{"compound": "the gas-phase dissociative electron attachment e⁻ + TiCl4 → TiCl3⁻ + Cl", "method": "ωB97M-V//ωB97X-D3(BJ)", "remark": "not checked against measurements; unsure, as CCSD(T) disagrees", "thermochemical threshold at 0 K [eV]": 1.43}
{"compound": "bare (111) face of copper", "system": "reaction Ru(tmm)(CO)3 → Ru(tmm)(CO)2* + CO* (Ru(tmm)(CO)3 = tricarbonyl(trimethylenemethane)ruthenium) at a full inhibitor layer of acetylacetone (enol) (bound by Hacac → C5H7O2* + ½ H2; 2.7 per nm²), 1.48 nm² periodic slab, gas held at 10 Pa", "method": "transition-state theory on optB88-vdW//r2SCAN+rVV10", "remark": "not checked against measurements; from a constrained structure, not a true saddle; the inhibitors move aside, over an unknown barrier; the product can fall back, so it assumes a further step that takes 1 s; the top may be a constrained point on the way into the layer; with estimated vibrations", "log10 of the net rate per site in s⁻¹ at 150 °C, for this reaction in the absence of competing ones": -8.6, "log10 of the net rate per site in s⁻¹ at 250 °C, for this reaction in the absence of competing ones": -9.4, "log10 of the net rate per site in s⁻¹ at 350 °C, for this reaction in the absence of competing ones": -9.9}
{"compound": "RuCl2(CO)2(a) → RuCl2(CO)(a) + CO(a) on oxygen-precovered ruthenium (0001) at 9.8 O nm⁻²", "system": "A = 1.02 nm²", "method": "harmonic transition-state theory on rev-vdW-DF2", "remark": "this method missed its lab check on clean surfaces' barriers; the layer rearranges into a higher form than its reference, and a lower one may exist; the barrier may be too high, as the path starts above the reactants' lowest state", "log10 of the backward rate constant in site⁻¹ s⁻¹ at 300 °C and unit coverages": 1.9}
{"compound": "the gas-phase dissociation GaMe(OMe) → GaMe + OCH3", "method": "PBE0-D3(BJ)//ωB97X-D3(BJ)", "remark": "not checked against measurements", "bond dissociation energy at 0 K [eV]": 2.23}